Computed values

| formula | system | functional | remark | log₁₀(k_−1/s⁻¹), reverse step, per site with θ = 1 for each reacting adsorbate, T = 300 °C |
|---|---|---|---|---|
| the reaction N2O* → N2* + O* on Mo(110) | - | harmonic transition-state theory on RPBE//rev-vdW-DF2 | it probably has a faster way to split; no saddle, as the path falls straight to the products; a reactant or product has no intact minimum | -14.4 |
| elementary step SiClI* → SiI* + Cl* on Si-terminated MoSi2(10-11) (hexagonal phase) | - | harmonic transition-state theory on rev-vdW-DF2 | this method missed its lab check on barriers | 6.5 |
| O*-assisted transformation of Ru(acac)3* into Ru(CH3C(O)CHC(CH2)O)(acac)2* and OH* on Ru(0001) | acac: acetylacetonate | harmonic transition-state theory on RPBE//rev-vdW-DF2 | close to its periodic image, so may depend on the cell's size; the barrier may be too low, as DFT didn't follow the whole path | 5.8 |